Simulation summary

| Compound | Case | Method | Remark | Quadrupole coupling C_Q of ¹⁷O [MHz] |
|---|---|---|---|---|
| amorphous InGaZnO₄ generated with a cooling rate of 270 K/ps | O atom (bonded to 2 In, 1 Ga and 1 Zn; 2.60 Å from the defect) at interstitial H (charge +1; as a hydroxyl; nearest metals In at 2.5 Å, Zn at 2.5 Å, Zn at 2.7 Å, Zn at 2.7 Å and In at 2.7 Å) | LAK on r2SCAN geometries | such values missed their lab check; a learned potential made the glass | -1.25 |